First-principles data

Task: estimate the r2SCAN on HSE06 geometries result for interstitial Au in alpha-quartz SiO2 (space group P3221) (charge 0, spin 1/2, about C1 symmetry, nucleus: O with 2 Si at 1.62 to 1.63 Å, 2.65 Å from the atom with the most spin) (remark: this charge is never the stable one).
Answer: ¹⁷O quadrupolar coupling constant CQ -5.34 MHz and Voronoi spin population of the atom 0.021 electrons

Task: estimate the r2SCAN on HSE06 geometries result for a H_i center in ferroelectric orthorhombic HfO2 (charge 0, spin 1/2, about C1 symmetry, nucleus: O with 4 Hf at 2.11 to 2.25 Å, 2.58 Å from the atom with the most spin) (remark: this charge is never the stable one; the electron may be partly the host's own).
Answer: ¹⁷O quadrupolar coupling constant CQ -1.33 MHz and Voronoi spin population of the atom 0.034 electrons